Relaxed structures from a DFT study of Al on Zr's site near the interface of amorphous ZrO2 on amorphous Al2O3

They can include metastable forms and reference structures, such as a clean host or a free molecule. Learned potentials proposed many of the starting structures, and made any amorphous part.

A periodic cell (Al53O158Zr39, charge -1), relaxed in r2SCAN:
250
Lattice="11 0 0 0 11 0 0 0 23.5601" pbc="T T T"
Al 3.333 7.106 0.011
O 0.745 4.479 0.089
Zr 0.087 6.525 0.13
Zr 1.159 9.44 0.338
Zr 4.647 2.295 0.441
O 2.37 0.137 0.517
O 9.645 3.086 0.486
O 3.775 5.372 0.484
O 7.157 7.195 0.584
Zr 8.147 1.824 0.815
Zr 4.516 9.971 0.921
O 10.145 8.238 1.068
Zr 8.116 8.861 1.063
O 1.743 7.537 1.174
O 4.439 7.746 1.329
O 8.601 10.945 1.432
O 0.889 1.896 1.625
O 7.517 4.899 1.582
O 6.332 9.759 1.689
Zr 5.404 5.771 1.844
O 4.4 1.105 1.988
O 5.056 3.698 2.01
Zr 0.041 3.761 2.145
O 10.337 5.801 2.07
O 0.874 9.748 2.351
O 7.044 1.684 2.649
O 3.44 9.884 2.612
Zr 2.145 0.566 2.713
O 1.68 4.268 3.007
Zr 3.08 7.931 3.133
Zr 10.77 7.894 3.054
O 8.477 8.916 3.15
O 4.016 6.139 3.329
Zr 7.373 10.76 3.308
Zr 8.302 5.237 3.412
O 6.68 6.597 3.383
O 9.508 3.48 3.549
Zr 5.184 2.442 3.651
O 1.446 6.928 3.698
O 3.318 1.589 4.102
O 6.99 3.926 4.33
O 9.426 6.822 4.311
O 0.981 0.722 4.394
O 8.882 0.451 4.504
Zr 2.598 5.109 4.557
O 6.212 9.645 4.554
O 4.399 3.98 4.718
O 0.058 8.863 4.844
Zr 7.428 7.883 4.885
O 3.514 8.464 5.025
Zr 8.323 2.418 5.093
O 6.354 1.554 5.219
O 1.806 3.441 5.537
Zr 10.553 10.703 5.476
Zr 2.334 1.452 5.941
O 7.474 6 5.855
O 8.866 8.837 6.012
Zr 5.739 4.848 6.075
O 1.419 5.998 6.081
O 10.134 2 6.197
Zr 10.487 7.213 6.228
Zr 4.727 9.466 6.206
O 4.127 0.458 6.336
O 10.038 5.168 6.355
O 4.08 5.983 6.476
O 6.408 8.34 6.671
O 1.315 10.86 6.711
O 7.799 3.314 6.85
Zr 0.686 4.114 7.079
O 4.864 3.314 7.262
O 7.755 0.72 7.439
Zr 5.732 1.43 7.449
O 0.901 8.123 7.415
O 9.932 10.496 7.528
Zr 7.798 9.635 7.625
Zr 2.657 6.953 7.671
O 1.692 2.362 7.827
Zr 8.489 5.075 7.77
O 3.615 8.814 7.915
O 9.289 7.077 7.96
O 5.787 10.373 8.008
Zr 9.515 1.569 8.119
O 6.454 5.252 8.131
O 10.111 3.616 8.418
O 1.517 5.357 8.444
Zr 0.768 9.921 8.457
O 3.984 1.024 8.941
Zr 5.049 4.211 9.144
O 6.133 2.389 9.307
O 0.067 0.834 9.428
O 4.078 6.03 9.49
O 8.302 9.281 9.495
Zr 4.242 10.047 9.571
Zr 2.217 1.754 9.742
O 3.12 3.662 9.849
O 2.165 10.494 9.81
O 8.914 5.263 9.877
O 2.134 7.416 9.901
O 10.87 8.888 9.939
O 8.903 2.103 9.966
Zr 9.463 7.355 10.052
O 5.676 8.523 10.157
Al 9.749 3.714 10.3
Zr 2.056 5.392 10.415
O 0.556 4.05 10.682
O 5.701 10.918 10.856
Zr 4.416 7.288 11.097
Zr 5.535 1.877 11.18
O 5.596 4.067 11.205
Zr 7.212 9.593 11.229
Zr 10.17 0.884 11.368
O 10.91 6.823 11.4
O 3.433 9.021 11.406
O 3.584 1.668 11.464
O 8.172 7.713 11.482
Zr 1.303 8.697 11.515
O 1.132 1.641 11.736
O 8.26 0.271 11.932
O 9.887 2.888 12.021
O 2.97 6.104 12.181
O 10.981 10.112 12.256
Al 0.576 3.41 12.379
O 5.861 6.649 12.374
Al 6.257 4.942 12.546
Al 2.606 1.365 12.92
O 6.551 2.062 12.915
O 7.978 5.293 12.859
Al 7.567 7.212 13.124
Al 10.711 6.602 13.187
O 6.97 9.07 13.181
O 0.364 4.939 13.371
O 1.157 7.675 13.378
Al 8.162 1.298 13.48
O 2.008 3.07 13.503
O 2.112 10.644 13.469
O 4.257 0.782 13.772
O 9.946 0.868 13.751
Al 2.684 6.731 13.874
O 9.205 7.179 14.001
Al 0.359 10.696 14.047
O 3.627 8.264 14.148
O 6.258 4.259 14.212
Al 5.672 1.568 14.422
Al 8.049 4.37 14.368
Al 3.614 10.123 14.399
O 8.629 2.755 14.496
O 7.071 0.462 14.719
O 4.28 5.827 14.657
Al 6.873 9.685 14.833
Al 1.44 4.172 14.867
O 6.728 7.257 14.91
Al 10.262 2.121 15.136
Al 4.927 7.495 15.144
O 0.886 1.231 15.153
O 1.901 5.886 15.293
O 10.799 9.69 15.406
Al 5.082 4.483 15.473
O 5.214 9.568 15.462
O 10.836 3.784 15.62
O 5.12 2.625 15.775
Al 8.376 7.308 15.791
O 8.431 5.203 15.91
O 8.215 9.178 15.858
O 3.192 10.911 15.96
O 2.458 3.29 16.143
Al 2.265 1.409 16.21
O 9.626 1.209 16.493
O 10.049 7.052 16.47
Al 10.275 5.198 16.647
Al 9.298 10.415 16.577
Al 0.073 8.475 16.675
O 4.303 7.309 16.809
Al 2.298 6.28 17.017
O 5.774 4.898 17.095
Al 4.402 10.271 17.165
O 1.64 7.939 17.341
Al 5.544 2.313 17.502
Al 7.586 4.891 17.529
O 7.252 2.914 17.589
O 0.771 5.473 17.569
O 7.427 6.985 17.589
Al 8.523 1.705 17.747
O 8.028 0.023 17.82
O 5.403 0.623 17.813
O 10.346 9.684 17.825
O 2.533 1.6 17.919
Al 5.673 7.527 17.9
Al 2.512 3.435 17.963
O 9.558 4.467 18.135
O 3.202 5.185 18.128
O 5.553 9.236 18.118
O 2.992 10.083 18.353
O 4.411 3.154 18.66
Al 4.904 4.966 18.7
Al 6.762 10.333 18.803
Al 2.153 8.678 18.864
O 1.145 3.528 19.142
Al 0.146 5.044 19.231
O 9.163 2.078 19.321
O 7.585 5.148 19.321
O 5.346 6.589 19.339
Al 2.711 0.513 19.407
Al 8.014 7.018 19.434
Al 10.695 10.373 19.412
O 7.604 8.896 19.617
O 0.871 0.626 19.677
O 9.731 6.923 19.684
Al 8.785 3.859 19.76
O 0.716 9.006 19.85
O 3.074 7.909 20.125
O 1.122 6.247 20.159
O 6.717 0.415 20.308
Al 0.988 2.273 20.367
O 2.738 1.967 20.488
O 5.33 4.453 20.49
Al 3.964 3.192 20.576
Al 0.027 7.574 20.601
O 9.471 10.792 20.582
Al 8.276 1.278 20.707
O 10.236 4.256 20.729
O 3.787 10.626 20.712
O 7.82 3.032 21.035
Al 2.711 6.296 20.952
Al 5.772 6.108 21.158
O 7.283 7.032 21.173
O 2.956 4.507 21.293
Al 7.258 8.774 21.344
Al 3.994 8.869 21.336
Al 5.283 0.311 21.441
O 5.069 2.234 21.587
Al 6.374 3.481 21.833
O 5.665 9.38 21.752
O 4.345 6.944 21.897
O 0.43 2.381 22.064
O 0.097 8.079 22.307
Al 9.53 10.639 22.332
O 8.473 1.026 22.494
Al 10.355 3.841 22.519
O 6.431 5.094 22.583
O 1.976 6.33 22.607
O 8.407 9.298 22.595
O 9.441 5.497 22.928
O 3.134 8.918 22.981
Al 2.497 4.528 23.066
O 0.07 10.952 23.078
O 5.147 0.408 23.217
O 2.764 2.759 23.401
Al 1.284 1.509 23.45
O 6.595 2.728 23.5
Al 7.795 5.673 23.534

A periodic cell (Al53O158Zr39, charge +1), relaxed in r2SCAN:
250
Lattice="11 0 0 0 11 0 0 0 23.5601" pbc="T T T"
O 0.724 4.502 0.107
Zr 0.021 6.524 0.174
Zr 1.123 9.467 0.323
Zr 4.621 2.237 0.449
O 2.325 0.138 0.507
O 9.618 3.069 0.515
O 3.843 5.356 0.498
O 6.972 7.184 0.518
Zr 8.112 1.79 0.814
O 9.879 8.137 1.013
Zr 4.415 9.992 1.04
Zr 7.937 8.852 1.068
O 4.318 7.726 1.438
O 8.511 10.909 1.417
O 1.371 7.611 1.456
O 0.851 1.913 1.63
O 7.45 4.926 1.569
O 6.219 9.757 1.803
Zr 5.385 5.725 1.926
O 4.322 1.022 2.006
O 5.002 3.629 2.04
O 10.213 5.738 2.083
Zr 0.001 3.766 2.173
O 0.572 9.927 2.251
O 6.957 1.629 2.596
O 3.169 9.803 2.645
Zr 1.996 0.574 2.765
Zr 10.64 8.095 2.929
O 1.653 4.276 3.037
O 8.476 8.947 3.133
Zr 2.952 7.848 3.234
Zr 8.332 5.299 3.361
O 3.934 6.081 3.383
O 6.683 6.638 3.39
Zr 7.389 10.775 3.382
Zr 5.156 2.331 3.63
O 9.52 3.537 3.618
O 1.21 6.979 3.972
O 3.249 1.565 4.12
O 6.987 3.937 4.25
O 9.433 6.908 4.319
O 8.946 0.6 4.436
O 0.917 0.734 4.475
Zr 2.677 4.893 4.614
O 6.16 9.624 4.556
O 4.419 3.865 4.733
O 0.028 9.002 4.789
Zr 7.482 7.906 4.924
Zr 8.33 2.498 5.111
O 3.46 8.391 5.081
O 6.404 1.515 5.184
O 1.709 3.36 5.633
Zr 10.426 10.71 5.571
O 7.529 5.994 5.829
Zr 0.069 7.097 5.796
O 8.708 9.237 5.89
Zr 2.317 1.404 5.987
Zr 5.846 4.739 6.024
O 1.623 5.821 6.159
Zr 4.756 9.422 6.186
O 4.148 0.395 6.312
O 10.083 2.129 6.364
O 10.132 5.389 6.529
O 4.156 5.89 6.487
O 6.422 8.272 6.684
O 7.671 3.469 6.763
O 1.314 10.829 6.765
O 4.82 3.204 7.185
Zr 0.623 4.085 7.225
Zr 5.774 1.371 7.413
O 0.958 8.01 7.398
O 7.812 0.683 7.483
O 9.983 10.414 7.642
Zr 8.391 5.283 7.739
Zr 2.837 6.848 7.723
Zr 7.823 9.476 7.725
O 1.573 2.347 7.923
O 6.358 5.241 8.05
O 3.633 8.765 7.956
O 5.818 10.323 7.992
Zr 9.526 1.481 8.224
O 8.806 7.351 8.169
O 1.521 5.377 8.54
Zr 0.841 9.82 8.463
O 9.846 3.833 8.617
O 3.955 1.006 8.927
Zr 4.952 4.145 9.009
O 6.145 2.376 9.221
O 4.064 6.042 9.368
O 0.105 0.729 9.501
Zr 4.313 10.047 9.561
O 8.453 9.526 9.699
Zr 2.183 1.754 9.805
O 3.114 3.652 9.881
O 2.22 10.401 9.901
O 8.246 5.695 9.968
O 8.946 1.965 10.066
Zr 9.478 7.56 10.105
O 5.814 8.506 10.122
O 0.065 8.816 10.07
O 2.253 7.419 10.184
Al 9.752 3.551 10.458
Zr 1.942 5.375 10.524
O 0.651 3.679 10.6
O 5.754 10.962 10.802
O 5.571 4.073 11.044
O 8.345 4.669 11.035
O 10.798 6.222 11.027
Zr 4.507 7.209 11.007
Zr 5.533 1.915 11.105
Zr 7.217 9.65 11.29
Zr 10.168 0.726 11.427
O 3.617 1.605 11.48
O 3.7 9.025 11.47
Zr 1.583 8.925 11.582
O 1.171 1.434 11.811
O 8.516 7.961 11.806
O 8.22 0.296 12.027
Al 6.706 4.877 12.036
O 9.97 2.762 12.139
O 6.26 6.57 12.117
O 3.235 5.97 12.163
Al 0.727 3.161 12.349
O 10.949 10.042 12.346
Al 10.801 6.259 12.805
Al 2.683 1.247 12.943
O 6.518 2.15 12.875
O 1.155 7.448 13.057
O 0.69 4.78 13.158
Al 7.51 7.347 13.186
O 6.831 9.077 13.252
O 2.122 10.49 13.399
Al 8.165 1.405 13.485
O 2.123 2.893 13.531
O 9.126 6.097 13.555
O 9.887 0.818 13.825
O 6.851 4.654 13.816
Al 2.782 6.625 13.784
O 4.243 0.698 13.852
Al 0.333 10.685 14.064
O 3.554 8.219 14.18
Al 5.651 1.589 14.359
Al 8.537 4.589 14.392
Al 3.584 10.038 14.428
O 8.69 2.855 14.48
O 4.497 5.918 14.574
O 7.066 0.547 14.701
Al 1.55 4.089 14.817
O 6.837 7.221 14.947
Al 6.847 9.809 14.857
O 0.865 1.187 15.125
Al 10.264 2.124 15.124
Al 5.589 4.715 15.161
O 2.028 5.813 15.233
Al 4.934 7.576 15.186
O 5.335 2.949 15.443
O 10.787 9.667 15.406
O 10.823 3.891 15.478
O 5.205 9.508 15.465
O 8.2 9.221 15.834
O 3.028 10.753 15.955
O 8.444 5.235 16.052
Al 2.209 1.319 16.238
O 2.395 3.178 16.155
Al 8.198 7.396 16.155
O 9.977 7.113 16.361
O 9.629 1.234 16.508
Al 9.332 10.435 16.552
Al 10.274 5.226 16.66
Al 0.074 8.481 16.683
O 4.339 7.368 16.849
O 5.895 4.922 17.009
Al 2.296 6.274 16.973
Al 4.359 10.338 17.147
O 5.263 0.816 17.215
Al 5.51 2.488 17.225
O 1.649 7.948 17.32
O 7.257 2.872 17.534
Al 7.641 4.666 17.556
O 0.735 5.562 17.56
O 7.365 7.205 17.714
Al 8.499 1.664 17.759
O 10.343 9.696 17.828
O 8.017 10.986 17.814
O 2.472 1.542 17.942
Al 2.544 3.385 17.946
Al 5.613 7.668 18.012
O 9.603 4.39 18.137
O 3.187 5.192 18.064
O 5.558 9.404 18.203
O 3.01 10.086 18.405
O 4.407 3.174 18.508
Al 4.894 4.99 18.578
Al 2.15 8.675 18.867
Al 6.934 10.224 18.928
O 1.166 3.562 19.117
Al 0.159 5.065 19.239
O 9.134 2.055 19.326
O 7.625 5.128 19.282
O 5.319 6.584 19.338
Al 2.662 0.518 19.449
Al 10.684 10.379 19.436
Al 8.034 6.969 19.474
O 0.837 0.643 19.741
O 9.764 6.858 19.662
O 7.694 8.844 19.718
Al 8.824 3.834 19.792
O 0.695 8.993 19.842
O 1.12 6.233 20.234
O 3.049 7.919 20.162
O 6.684 0.435 20.265
Al 0.966 2.326 20.374
O 5.323 4.415 20.397
O 2.725 2.022 20.459
Al 3.954 3.227 20.579
Al 0.02 7.568 20.622
O 9.43 10.772 20.587
Al 8.256 1.273 20.719
O 10.269 4.224 20.744
O 3.715 10.658 20.777
Al 2.697 6.314 21.024
O 7.832 3.03 21.056
Al 5.752 6.044 21.115
O 7.276 6.956 21.176
Al 5.258 0.301 21.447
O 2.97 4.539 21.359
Al 7.223 8.687 21.409
Al 3.95 8.913 21.353
O 5.04 2.219 21.588
O 5.644 9.375 21.661
Al 6.363 3.432 21.834
O 4.377 6.936 21.887
O 0.425 2.391 22.086
O 0.084 8.08 22.329
Al 9.474 10.605 22.345
O 8.422 0.998 22.494
O 6.39 5.043 22.534
Al 10.333 3.837 22.554
O 8.338 9.281 22.622
O 2.02 6.398 22.744
O 9.387 5.485 22.933
O 3.145 8.881 23.041
Al 2.497 4.541 23.13
O 0.025 10.938 23.059
O 5.103 0.343 23.233
O 2.752 2.768 23.438
Al 1.265 1.523 23.46
O 6.555 2.698 23.505
Al 7.716 5.68 23.502
Al 3.526 7.078 23.515

A periodic cell (Al53O158Zr39, charge +1), relaxed in r2SCAN:
250
Lattice="11 0 0 0 11 0 0 0 23.5601" pbc="T T T"
O 0.695 4.439 0.085
Zr 10.963 6.476 0.13
Al 3.212 7.079 0.159
Zr 1.095 9.421 0.285
Zr 4.622 2.203 0.407
O 7.026 7.199 0.44
O 2.357 0.089 0.502
O 9.646 3 0.506
O 3.689 5.374 0.591
Zr 8.129 1.743 0.806
Zr 4.412 9.934 0.948
O 1.492 7.528 1.155
O 10.004 8.095 1.222
Zr 8.039 8.771 1.221
O 4.394 7.705 1.435
O 7.51 4.927 1.514
O 8.462 10.858 1.453
O 0.905 1.85 1.627
Zr 5.474 5.713 1.765
O 6.198 9.725 1.759
O 5.021 3.632 1.949
O 4.369 1.012 1.986
Zr 0.04 3.693 2.126
O 10.302 5.647 2.063
O 0.746 9.837 2.258
O 7.037 1.701 2.611
Zr 2.107 0.521 2.728
O 3.33 9.785 2.716
O 1.71 4.314 2.958
Zr 0.22 7.92 3.003
O 6.94 6.767 3.175
Zr 8.424 5.331 3.325
O 8.283 9.069 3.293
Zr 7.164 10.777 3.352
O 9.521 3.447 3.53
Zr 5.182 2.41 3.58
O 4.47 6.069 3.552
O 2.059 7.114 3.596
Zr 3.827 8.025 3.58
O 3.343 1.498 4.117
O 6.957 3.918 4.182
O 9.637 6.951 4.197
O 8.857 0.398 4.409
O 0.984 0.741 4.417
Zr 2.697 5.101 4.442
O 5.814 9.363 4.447
O 4.383 3.846 4.718
O 0.26 8.897 4.793
Zr 8.35 2.363 4.937
Zr 7.513 7.931 4.854
O 6.419 1.34 5.072
O 1.831 3.494 5.542
Zr 10.515 10.727 5.459
O 7.605 6.003 5.613
O 3.555 8.285 5.606
Zr 2.386 1.512 5.931
Zr 5.883 4.746 5.893
O 1.51 6.099 5.918
O 9.008 8.942 5.98
O 10.046 1.842 6.123
Zr 10.562 7.321 6.158
O 10.155 5.281 6.265
Zr 4.882 9.601 6.408
O 4.2 0.557 6.497
O 4.158 5.828 6.524
O 7.687 3.37 6.645
O 6.619 8.492 6.699
O 1.427 10.895 6.73
Zr 0.792 4.266 7.083
O 4.978 3.326 7.18
Zr 2.847 7.099 7.332
O 0.967 8.218 7.385
Zr 5.881 1.542 7.533
O 7.888 0.769 7.599
Zr 8.568 5.06 7.602
O 10.081 10.495 7.565
Zr 8.022 9.682 7.701
O 1.641 2.384 7.849
O 6.528 5.415 7.903
O 9.316 7.108 7.941
O 10.129 3.659 8.144
O 3.678 8.928 8.08
O 5.919 10.426 8.11
Zr 9.688 1.654 8.166
O 1.504 5.681 8.397
Zr 0.991 9.98 8.416
Zr 5.115 4.435 8.955
O 4.291 1.227 9.156
O 6.324 2.7 9.242
O 3.258 3.851 9.444
O 0.068 0.786 9.511
O 3.942 6.364 9.479
O 8.585 9.3 9.586
O 8.748 5.211 9.733
Zr 4.377 10.162 9.657
Zr 2.267 1.973 9.794
O 2.326 10.726 9.794
O 8.914 2.224 10.012
Zr 9.473 7.155 10.029
O 1.589 7.968 10.027
O 0.238 8.569 10.084
O 5.872 8.584 10.229
Zr 2.077 5.445 10.302
O 1.248 3.697 10.692
Al 9.017 3.805 10.853
O 5.814 0.002 10.966
Zr 5.505 2.001 10.981
O 5.404 4.236 11.066
O 10.877 6.18 11.127
Zr 4.647 7.296 11.152
Zr 7.382 9.682 11.233
Zr 10.195 0.994 11.392
O 3.592 9.029 11.365
O 3.598 1.894 11.513
O 8.427 7.776 11.604
O 8.258 0.423 11.927
O 1.192 1.482 11.862
Zr 1.513 9.009 11.896
O 10.146 2.979 12.009
O 3.009 6.265 12.053
O 8.058 4.396 12.197
O 6.176 6.564 12.297
O 10.893 10.149 12.292
Al 0.857 3.302 12.363
Al 6.375 4.787 12.373
Al 2.679 1.335 12.948
O 6.393 2.198 12.862
Al 10.757 6.279 12.911
Al 7.569 7.348 13.17
O 1.017 7.548 13.224
O 7.048 9.117 13.185
O 0.668 4.837 13.3
O 2.066 10.503 13.43
Al 8.071 1.426 13.474
O 2.149 2.952 13.612
O 9.078 6.279 13.668
O 4.181 0.688 13.804
O 9.857 0.926 13.761
Al 2.687 6.637 13.835
O 6.545 4.646 14.125
O 3.512 8.245 14.118
Al 0.251 10.776 14.081
Al 8.33 4.584 14.165
Al 5.569 1.599 14.339
O 8.616 2.871 14.445
Al 3.57 10.067 14.455
O 6.987 0.528 14.648
O 4.328 5.906 14.566
Al 6.842 9.762 14.831
Al 1.485 4.098 14.9
O 6.756 7.314 14.914
Al 10.176 2.164 15.134
O 0.803 1.205 15.161
Al 4.894 7.574 15.159
Al 5.297 4.652 15.337
O 1.941 5.837 15.296
O 5.171 9.519 15.397
O 10.733 9.679 15.371
O 5.137 2.846 15.539
O 10.793 3.839 15.54
O 8.168 9.196 15.844
O 8.385 5.227 15.983
O 3.026 10.787 15.974
Al 8.155 7.325 16.121
O 2.358 3.19 16.212
Al 2.158 1.329 16.269
O 9.943 7.1 16.364
O 9.506 1.203 16.463
Al 10.184 5.198 16.634
Al 0.032 8.472 16.648
Al 9.273 10.405 16.572
O 4.332 7.369 16.823
Al 2.189 6.238 17.032
O 5.792 4.894 17.069
Al 4.321 10.303 17.2
Al 5.433 2.417 17.303
O 1.595 7.926 17.321
O 5.245 0.748 17.389
O 7.18 2.834 17.514
Al 7.592 4.633 17.502
O 0.647 5.515 17.573
O 7.332 7.159 17.704
Al 8.408 1.612 17.755
O 10.334 9.688 17.809
O 7.987 10.916 17.86
O 2.448 1.52 17.969
Al 2.503 3.369 17.995
Al 5.589 7.616 18.009
O 9.519 4.335 18.104
O 3.148 5.187 18.102
O 5.53 9.345 18.212
O 2.953 10.043 18.405
O 4.351 3.155 18.588
Al 4.862 4.97 18.658
Al 2.094 8.634 18.878
Al 6.904 10.14 18.975
O 1.123 3.526 19.137
Al 0.085 5.02 19.241
O 7.551 5.067 19.249
O 9.058 2.004 19.314
O 5.298 6.573 19.378
Al 10.648 10.341 19.433
Al 2.64 0.465 19.469
Al 7.952 6.89 19.496
O 0.807 0.596 19.744
O 9.689 6.778 19.671
Al 8.758 3.785 19.765
O 7.61 8.743 19.805
O 0.636 8.944 19.844
O 3.008 7.867 20.147
O 1.068 6.199 20.2
O 6.656 0.37 20.289
Al 0.944 2.276 20.375
O 2.7 1.957 20.487
O 5.306 4.393 20.451
Al 3.93 3.171 20.586
Al 10.949 7.514 20.606
O 9.388 10.709 20.582
Al 8.219 1.225 20.728
O 10.215 4.154 20.717
O 3.704 10.57 20.778
Al 2.647 6.27 21.014
O 7.796 3 21.066
Al 5.647 6.024 21.204
O 2.946 4.489 21.34
O 7.245 6.831 21.257
Al 5.237 0.225 21.441
Al 3.935 8.793 21.378
Al 7.204 8.577 21.537
O 5.021 2.176 21.593
O 5.617 9.293 21.736
Al 6.331 3.407 21.849
O 4.269 6.906 21.936
O 0.413 2.341 22.078
O 10.959 8.047 22.31
Al 9.454 10.537 22.341
O 8.418 0.943 22.491
Al 10.313 3.774 22.529
O 6.247 4.997 22.653
O 1.911 6.311 22.662
O 8.353 9.21 22.711
O 9.358 5.408 22.878
O 3.077 8.848 23.043
Al 2.46 4.506 23.112
O 0.003 10.917 23.059
O 5.114 0.311 23.216
Al 1.274 1.477 23.444
O 2.747 2.732 23.415
Al 7.704 5.677 23.416
O 6.57 2.636 23.495
